{"compound": "Bi2O2Te", "space_group": "No. 139", "method": "r2SCAN+D4", "V/N [A^3/atom]": 20.1}
{"compound": "Na2NbO6Ta", "space_group": "No. 25", "system": "at 6 GPa", "method": "r2SCAN", "remark": "doubtful", "directional harmonic mean hole mass ⟨1/m_h*⟩⁻¹ [mₑ]": 1.557}
{"compound": "Mg4O6Pd", "space_group": "No. 167", "method": "PBE", "formation energy from the elements [eV/atom]": -1.88}
{"compound": "HfTiV2O8", "space_group": "Pm", "method": "PBE+U", "highest spin magnetic moment among all atomic sites [μ_B]": 0.734}